First-principles data

r²SCAN predicts that the 11 non-hydroxyl O atoms (those within 4 Å of the defect) at interstitial H (charge -1; as a hydroxyl; nearest metals Ga at 2.4 Å, Zn at 2.4 Å, Zn at 2.8 Å, Zn at 3.0 Å and Zn at 3.1 Å) in amorphous Ga-Zn oxide (Ga:Zn = 1:5) (remark: not checked against measurements; a learned potential made the glass; metals trap two of the electrons, and in HSE06 such forms are almost never as stable as charge +1; includes a lasting rearrangement of the glass; without the cell's charged background, about 0.2 eV higher per unit of positive charge) has a mean initial-state O 1s binding-energy shift (relative to the same atoms without the defect) of -0.14 eV.
r²SCAN predicts that the 15 O atoms (those within 4 Å of the defect) at an O vacancy with one H 2.1 Å away (charge -1; as H on metal; the missing O was bonded to 1 In and 2 Ga; the metals nearest to the vacant site are Ga at 1.6 Å, Ga at 1.6 Å, In at 2.3 Å, Ga at 3.5 Å and Ga at 3.8 Å) in amorphous In-Ga-Zn oxide (In:Ga:Zn = 2:3:1) (remark: not checked against measurements; a learned potential made the glass; metals trap two of the electrons, and in HSE06 such forms are almost never as stable as charge +1; without the cell's charged background, about 0.2 eV higher per unit of positive charge) has a mean initial-state O 1s binding-energy shift (relative to the same atoms without the defect) of -0.08 eV.
r²SCAN predicts that the 14 non-hydroxyl O atoms (those within 4 Å of the defect) at interstitial H (charge -1; as a hydroxyl; nearest metals Ga at 2.5 Å, Ga at 2.5 Å, Ga at 2.8 Å, In at 2.8 Å and In at 3.0 Å) in In-Ga-Zn oxide (amorphous, 1:2:1 metal atomic ratio) (remark: not checked against measurements; a learned potential made the glass; it may ionize in a larger cell; metals trap two of the electrons, and in HSE06 such forms are almost never as stable as charge +1; includes a lasting rearrangement of the glass; without the cell's charged background, about 0.2 eV higher per unit of positive charge) has a mean initial-state O 1s binding-energy shift (relative to the same atoms without the defect) of 0.01 eV.
r²SCAN predicts that the 14 O atoms (those within 4 Å of the defect) at an O vacancy holding one H (charge +1; as H on metal; the missing O was bonded to 3 Ga; nearest metals Ga at 1.8 Å, Ga at 1.8 Å, Ga at 2.0 Å, Zn at 2.9 Å and Ga at 3.0 Å) in amorphous Ga-Zn oxide (Ga:Zn = 5:1) (remark: not checked against measurements; a learned potential made the glass; without the cell's charged background, about 0.2 eV higher per unit of positive charge) has a mean initial-state O 1s binding-energy shift (relative to the same atoms without the defect) of 0.09 eV.
r²SCAN predicts that the 12 non-hydroxyl O atoms (those within 4 Å of the defect) at interstitial H (charge -1; as a hydroxyl; nearest metals Ga at 2.4 Å, Zn at 2.5 Å, Ga at 2.8 Å, In at 2.8 Å and Zn at 3.0 Å) in In-Ga-Zn oxide (amorphous, 1:4:1 metal atomic ratio) (remark: not checked against measurements; a learned potential made the glass; metals trap two of the electrons, and in HSE06 such forms are almost never as stable as charge +1; without the cell's charged background, about 0.2 eV higher per unit of positive charge) has a mean initial-state O 1s binding-energy shift (relative to the same atoms without the defect) of -0.01 eV.
r²SCAN gives the 17 O atoms (those within 4 Å of the defect) at an O vacancy holding two H (charge 0; as two H on metals; the missing O was bonded to 2 Ga and 1 Zn; nearest metals Ga at 1.8 Å, Ga at 1.9 Å, Zn at 2.4 Å, Zn at 2.6 Å and Ga at 3.4 Å) in amorphous oxide of Ga and Zn in the atomic ratio 1:1 (remark: not checked against measurements; a learned potential made the glass; includes a lasting rearrangement of the glass) a mean initial-state O 1s binding-energy shift (relative to the same atoms without the defect) of 0.02 eV.
r²SCAN gives the 16 O atoms (those within 4 Å of the defect) at an O vacancy with one H 2.0 Å away (charge -1; as H on metal; the missing O was bonded to 1 In and 3 Zn; the metals nearest to the vacant site are In at 1.6 Å, Zn at 1.9 Å, Zn at 2.1 Å, Zn at 2.6 Å and Zn at 3.3 Å) in amorphous oxide of In and Zn in the atomic ratio 1:1 (remark: not checked against measurements; a learned potential made the glass; it may ionize in a larger cell; metals trap two of the electrons, and in HSE06 such forms are almost never as stable as charge +1; without the cell's charged background, about 0.2 eV higher per unit of positive charge) a mean initial-state O 1s binding-energy shift (relative to the same atoms without the defect) of -0.11 eV.
r²SCAN gives the 14 O atoms (those within 4 Å of the defect) at an O vacancy (charge +2; the missing O was bonded to 2 Ga and 1 Zn; nearest metals Ga at 1.9 Å, Zn at 2.6 Å, Ga at 2.6 Å, Ga at 3.3 Å and Zn at 3.4 Å) in In-Ga-Zn oxide (amorphous, 1:3:2 metal atomic ratio) (remark: not checked against measurements; a learned potential made the glass; without the cell's charged background, about 0.2 eV higher per unit of positive charge) a mean initial-state O 1s binding-energy shift (relative to the same atoms without the defect) of -0.13 eV.